{"compound": "chalcopyrite copper indium telluride", "system": "Sn replacing In", "method": "r²SCAN+rVV10 with HSE06 band edges", "zero phonon line (hole capture at charge 0) [eV]": 0.64, "relaxation energy (hole capture at charge 0) [eV]": 0.20, "mean phonon energy (hole capture at charge 0) [meV]": 14, "lower bound on the Huang Rhys factor (hole capture at charge 0)": 14.2, "classical barrier to nonradiative capture (hole capture at charge 0) [eV]": 0.24, "emission peak if radiative (hole capture at charge 0) [eV]": 0.44}